Calculations on Y2MgNi2 [Immm] with r2SCAN meta-GGA yield an EFG tensor eigenvalue Vzz for Ni of 2.90 ×10²¹ V/m², a (Vxx − Vyy)/Vzz at the Ni site of 0.58, a modulus of the nickel nuclear quadrupole coupling e²Qq/h of 11.4 MHz and a highest-frequency Ni NQR line of 5.98 MHz.
With r²SCAN+U, we obtain for Pu4ZrO10 [R-3m] an EFG tensor eigenvalue Vzz for Zr of -6.10 ×10²¹ V/m², a (Vxx − Vyy)/Vzz at the Zr site of 0.10, a modulus of the zirconium nuclear quadrupole coupling e²Qq/h of 26.0 MHz and a highest-frequency Zr NQR line of 7.77 MHz.